First-principles data

| Compound | Space group | Method | Remark | Result |
|---|---|---|---|---|
| monoclinic Ag$_2$Hf$_2$NbPO$_{10}$ | C2 | MACE-MPA-0 (machine-learned potential) | doubtful: the cell and its end members may not have kept one structure | E$_{mix}$ (ref. AgHfPO$_5$ and AgHfNbO$_5$, both C2/c) 11.76 meV atom⁻¹ |
| monoclinic ZrTaAlC | Cm | DFT-PBEsol | - | average volume per atom 15 Å^3/atom |
| tetragonal NbRh$_3$Ga$_2$ | P4/mmm | MS2 | doubtful: it includes the strain energy of another functional's geometry | formation energy per atom -0.7 eV atom⁻¹ |
| tetragonal RhCd$_2$ | P4/mmm | DFT (LDA) | - | average volume per atom 20 Å^3/atom |